First-principles data

At the DFT-r2SCAN level, V2NiAl (P4/mmm, #123) shows a plasma frequency ωp of 3.98 eV, a root mean square (RMS) electron velocity on the Fermi surface of 2.78 ×10⁵ m/s, a figure of merit ρ0λ of 9.68 ×10⁻¹⁶ Ω m², a minimum plasma frequency of 3.82 eV, a Drude plasma energy (maximum over directions) of 4.06 eV and a product of resistivity and electron mean free path along the most favourable axis of 8.67 ×10⁻¹⁶ Ω m².
According to r²SCAN+rVV10, BaAg8Te6 (R-3, #148) has a plasma frequency ωp of 2.25 eV, a root mean square (RMS) electron velocity on the Fermi surface of 2.99 ×10⁵ m/s, a figure of merit ρ0λ of 32.4 ×10⁻¹⁶ Ω m², a minimum plasma frequency of 0.90 eV, a Drude plasma energy (maximum over directions) of 2.68 eV and a product of resistivity and electron mean free path along the most favourable axis of 23.2 ×10⁻¹⁶ Ω m².